DFT results

orthorhombic Mg3Au2In in Pmc21, lead replacing indium, site fraction 1/4 | r2SCAN+SOC | density of states within about 0.4 eV of the Fermi level 0.287 states/eV per atom
FeCoPtNi in R3m, (11-20) surface, 5.2 Å film | PBEsol | work function 4.7 eV
(11-20)-oriented rhombohedral RbEuS2 surface in R-3m, 4.1 Å thick layer | r2SCAN | ionization energy 4.8 eV
monoclinic ordered SnSe1.5Te0.5 in Pm | HSE06+D3(BJ) | theoretical widest gap near the Fermi level 0.419 eV | theoretical gap between filled and empty levels 0.419 eV
monoclinic La2ZnCd2Ga2 in Cm | PBEsol | transverse speed of sound in a polycrystal 2.063 km/s | elastic Debye temperature 241.9 K
Ga2Al5N7 in C2/m, (001) surface, 12.8 Å film | PBEsol | electron affinity 3.4 eV
Sr2AlGaP4O16 in C2/m | PBEsol | density of states within about 0.4 eV of the Fermi level 0.613 states/eV per atom | energy of mixing from SrGaP2O8 and SrAlP2O8 in the C2/m structure 1.424 meV/atom
(100)-oriented orthorhombic U3O8 surface in Cmmm, 10.4 Å thick layer | PBEsol+U | largest spin moment on one atom 0.836 μB
monoclinic Al3BAs3P in Cm | PBEsol | longitudinal speed of sound in a polycrystal 6.452 km/s | transverse speed of sound in a polycrystal 3.686 km/s | elastic Debye temperature 450.9 K
(100)-oriented tetragonal BaSrZr2O6 surface in I-42m, 8.7 Å thick layer | PBEsol | mean distance to the nearest neighbour 2.131 Å | distance between the film's outermost nuclei 7.771 Å | shortest distance between two atoms 1.924 Å
Co2PtAl3 in P4/mmm | HISS | theoretical band gap 0.0 eV
(010)-oriented monoclinic Cu2HgGeS3Te surface in Cm, 4.0 Å thick layer | HSE06 | ionization energy 6.2 eV